low-density non-crystalline InGaZnO4 (mass density 5.53 g/cm³), In atom (bonded to 6 O; to 5 O without the defect; 3.25 Å from the defect) at interstitial H (charge -1; as a hydroxyl; nearest metals Ga at 2.6 Å, Ga at 2.7 Å, Zn at 2.8 Å, In at 2.9 Å and In at 3.0 Å) by HSE06 on r2SCAN geometries (remark: such values missed their lab check, which had only other elements; a learned potential made the glass; metals trap two of the electrons, and in HSE06 such forms are almost never as stable as charge +1; includes a lasting rearrangement of the glass) -> quadrupole coupling C_Q of ¹¹⁵In 181 MHz